Calculated properties

HfO2(10-1) [P21/c] deposited on SiO2(100) [P41212] was studied in r2SCAN+rVV10, where its minimum interfacial distance equals 1.63 Å and its interfacial dipole energy equals -5.48 eV.

Within r2SCAN+rVV10, Fm-3m Al(110) on Pn-3m SiC2N4(110) is found to have a minimum interfacial distance of 1.96 Å and an interfacial dipole energy of -0.000986 eV.

Co(0001) [P63/mmc] deposited on C(111) [Fd-3m], lattice match 2 was studied in r2SCAN+rVV10, where its minimum interfacial distance equals 2.03 Å.

FeSn2(110) [I4/mcm] deposited on PbSb2O6(11-20) [P-31m] was studied in r2SCAN+rVV10, where its minimum interfacial distance equals 1.95 Å and its interfacial dipole energy equals -0.676 eV.

La(0001) [P63/mmc] deposited on CdF2(111) [Fm-3m] was studied in r2SCAN+rVV10, where its minimum interfacial distance equals 2.36 Å and its interfacial dipole energy equals -1.50 eV.

I41md NbAs(103) on F-43m GaP(110), fit 2 was studied in r2SCAN+rVV10, where its minimum interfacial distance equals 2.35 Å and its interfacial dipole energy equals 0.292 eV.

P42/mnm IrO2(110) on Fm-3m NaCl(100) was studied in r2SCAN+rVV10, where its minimum interfacial distance equals 2.25 Å and its interfacial dipole energy equals 2.35 eV.

MgCu2(100) [Fd-3m] deposited on ZnS(110) [F-43m] was studied in r2SCAN+rVV10, where its minimum interfacial distance equals 2.29 Å and its interfacial dipole energy equals -0.896 eV.

Within r2SCAN+rVV10, Pt(111) [Fm-3m] deposited on GaSb(111)B [F-43m], lattice match 4 is found to have a minimum interfacial distance of 2.49 Å and an interfacial dipole energy of 0.837 eV.

Within r2SCAN+rVV10, TiN(100) [Fm-3m] deposited on SrTiO3(100) [Pm-3m] is found to have a minimum interfacial distance of 2.00 Å and an interfacial dipole energy of -1.09 eV.

Within r2SCAN+rVV10, Au(110) [Fm-3m] deposited on BaSnO3(110) [Pm-3m], lattice match 2 is found to have a minimum interfacial distance of 2.07 Å and an interfacial dipole energy of -0.174 eV.

BaNb7O9(001) [P4/mmm] deposited on NaBr(100) [Fm-3m] was studied in r2SCAN+rVV10, where its minimum interfacial distance equals 2.74 Å and its interfacial dipole energy equals -0.877 eV.

Within r2SCAN+rVV10, Fm-3m Co2FeAl(100) on R-3m CuAlO2(01-12) is found to have a minimum interfacial distance of 1.95 Å and an interfacial dipole energy of 0.404 eV.

P21/m MoTe2(001) on Fm-3m NaCl(110) was studied in r2SCAN+rVV10, where its minimum interfacial distance equals 3.39 Å and its interfacial dipole energy equals -0.129 eV.

Pm-3m CoGa(110) on P63/mmc WSe2(0001) was studied in r2SCAN+rVV10, where its minimum interfacial distance equals 2.42 Å and its interfacial dipole energy equals 0.726 eV.

Within r2SCAN+rVV10, P63/mmc Hf(10-10) on R-3m B6P(10-11) is found to have a minimum interfacial distance of 2.29 Å and an interfacial dipole energy of -1.13 eV.